MACE-MPA-0 (machine-learned potential) run on ordered Mg0.5Zn0.5O (P3m1, trigonal), P3m1 ordered phase, 33% dissimilar pairs finished: energy difference ΔE with respect to the P3m1 arrangement having 17% dissimilar-atom pairs = -3.863 meV per atom
GGA-PBEsol run on ordered Ga0.5Al0.5N (P3m1, trigonal), P3m1 ordered phase, 50% dissimilar pairs finished: energy difference ΔE with respect to the P3m1 arrangement having 17% dissimilar-atom pairs = 2.050 meV per atom
HSE run on Ga2AlN3 (P6_3mc, hexagonal) (remark: doubtful: it includes the strain energy of another functional's geometry) finished: energy difference ΔE with respect to the P3m1 arrangement having 17% dissimilar-atom pairs = 0.746 meV per atom
LDA run on ordered AlAs0.5P0.5 (P3m1, trigonal), P3m1 ordered phase, 33% dissimilar pairs finished: energy difference ΔE with respect to the P3m1 arrangement having 17% dissimilar-atom pairs = 0.035 meV per atom
revTPSS run on YSc3Al2N6 (P-3m1) (remark: doubtful: it includes the strain energy of another functional's geometry) finished: energy difference ΔE with respect to the P3m1 arrangement having 17% dissimilar-atom pairs = 2.950 meV per atom
LDA run on ordered InSe0.75S0.25 (P3m1, trigonal), P3m1 ordered phase, 0% dissimilar pairs finished: energy difference ΔE with respect to the P3m1 arrangement having 17% dissimilar-atom pairs = -0.510 meV per atom
MACE-MPA-0 (machine-learned potential) run on Mg2ZnO3 (P3m1, trigonal), P3m1 ordered phase, 33% dissimilar pairs finished: energy difference ΔE with respect to the P3m1 arrangement having 17% dissimilar-atom pairs = -2.593 meV per atom
LDA run on GaAl2N3 (P3m1, trigonal), P3m1 ordered phase, 33% dissimilar pairs finished: energy difference ΔE with respect to the P3m1 arrangement having 17% dissimilar-atom pairs = 1.025 meV per atom
PBE0 run on MgZn2O3 (P3m1), P3m1 order with 33% unlike pairs (remark: doubtful: it includes the strain energy of another functional's geometry) finished: energy difference ΔE with respect to the P3m1 arrangement having 17% dissimilar-atom pairs = -2.275 meV per atom
GFN1-xTB (tight binding) run on Ga2PAs (P3m1), P3m1 order with 33% unlike pairs finished: energy difference ΔE with respect to the P3m1 arrangement having 17% dissimilar-atom pairs = -2.346 meV per atom